[the study of doping limits (r2SCAN+rVV10, against HSE06's band edges)] Ga₂Se₅ (C2, No. 5): p-type Fermi-level pinning energy above the valence-band maximum = 0.08 eV
[r2SCAN+rVV10] PbTb₂Te₄ (Pnma, No. 62) (remark: 4f moments left out): magnetic moment per atom = 0.00 μB/atom
[HSE06+D3] Cd₃BeTe₄ (P4̄3m, No. 215): theoretical bandgap = 2.26 eV
[r2SCAN+U] BaV₈O₁₆ (P1̄, No. 2): volume per atom = 11.7 Å3/atom
[r2SCAN meta-GGA] YAlC (Cmcm, No. 63), (001) face: work function Φ = 3.51 eV
[HSE06 hybrid DFT] Al2GeTe (Pna21): theoretical bandgap = 1.65 eV
[r2SCAN meta-GGA] Hg₂MoO₃(SeO₃) (Pbcm, No. 57): theoretical Eg (direct) = 2.45 eV
[HSE06 hybrid DFT] Gd₄Zr₃O₁₂ (P1̄, No. 2): theoretical bandgap = 5.77 eV